formula; space group; system; functional; result
Ca5Sn2As6 (calcium tin arsenide); Pbam; -; r2SCAN+rVV10; average volume per atom 25.4 Å3/atom
Li3Sb(OH)6Cl2; C2; -; r2SCAN+rVV10; "shear elastic modulus 10 GPa; E 27 GPa"
La3NTe3; C2/m; (111) surface; r2SCAN+rVV10; surface energy σ 0.65 J m⁻²
Zn3Al2GeSe8; P-4; -; r2SCAN+rVV10; average volume per atom 23.5 Å3/atom
Co2Sn3Te3 (cobalt tin telluride); R32; -; r2SCAN+rVV10; total magnetic moment per atom 0.00 μB per atom
MnGa; Pnma; (210) surface; r2SCAN; surface energy σ 1.06 J m⁻²
half-Heusler HfPtPb; F-43m; -; r2SCAN; average volume per atom 22.1 Å3/atom
HfTaC2 (hafnium tantalum carbide); R-3m; (10-14) slab; r2SCAN; surface energy σ 1.75 J m⁻²